| Formula | Space group | System | Functional | Result | observed |
|---|---|---|---|---|---|
| ordered In0.2Ga0.8P | I-4m2 | cell parameters taken from InGa4As5 | revPBE+D3(BJ) | calculated VBM–CBM gap 0.7 eV | - |
| In2Al3P2As3 | R3m | -0.5% biaxial strain in the (11-20) plane | GGA-PBEsol | c-axis lattice parameter 49.62 Å; density ρ 4.184 g cm⁻³; average nearest-neighbour interatomic distance 2.432 Å; shortest Al–neighbor distance in the first coordination shell 2.350 Å; longest Al bond length in the first coordination shell 2.477 Å; (11-20) out-of-plane strain 0.348 % | - |
| TiO2 (titanium oxide) | P42/nmc | cell parameters taken from HfO2 | GW (G0W0@PBE) | calculated VBM–CBM gap 2.9 eV | TiO2 (TiO2(B)): band gap 3.0 eV (n-type) |
| MgCd2ZnO4 | Pm | +3.6% shear strain between [100] and [010] | MACE-MPA-0 (machine-learned potential) | strain energy per atom 1.502 meV atom⁻¹; shear stress σ_s 0.926 GPa | - |
| CoPt2NiSi2 | R3m | - | WC | electronic density of states near the Fermi level (within about 0.2 eV) 0.673 states/eV per atom | - |
| CaCdS2O8 | Amm2 | +2.4% uniaxial strain along [100], other dimensions held | HSE06@PBE | calculated direct band gap 5.847 eV | - |
| TaNb2AsP2 | Cm | uniaxial [100] strain of -1% | GGA-PBE | strain energy per atom 1.077 meV atom⁻¹; σ (uniaxial, tension positive) -1.961 GPa | - |
| BaCaSn2O6 | Fm-3m | - | SevenNet-0 (machine-learned potential) | volume 14 Å3/atom | - |